formula	space group	system	theory	result
Zr3In2Ga	P4/mmm	-2.25% uniaxial strain along [100]	PET-OMat-S (machine-learned potential)	total energy per atom referenced to zero strain 4.159 meV atom⁻¹; uniaxial stress (tension positive) -2.896 GPa
In2F3	C2/m	+0.75% biaxial strain in the (001) plane	PBEsol	total energy per atom referenced to zero strain 0.137 meV atom⁻¹; average in-plane normal stress (+ tensile, − compressive) 0.438 GPa
HfZr3S3Se5	Cm	+3% shear, axes [010] and [100]	rev-vdW-DF2	total energy per atom referenced to zero strain 0.821 meV atom⁻¹; shear stress 0.371 GPa
WPtNi2Al4	R3m	+1.5% strain applied along the [11-20] axis	EAM (force field)	total energy per atom referenced to zero strain -10.86 meV atom⁻¹; uniaxial stress (tension positive) -3.723 GPa